Computed values

Formula & Space group & measured & Theory & a-axis length [Å] & c lattice constant [Å] & Mass per unit volume [g/cm³] & Average nearest-neighbour interatomic distance [Å] \\
\hline
LaAu$_2$Si$_2$ & I4/mmm, no. 139 & a = 4.337, c = 10.18 Å (ThCr2Si2 type, X-ray powder diffraction) & GGA-PBE & 4.387 & 10.29 & 9.874 & 2.651 \\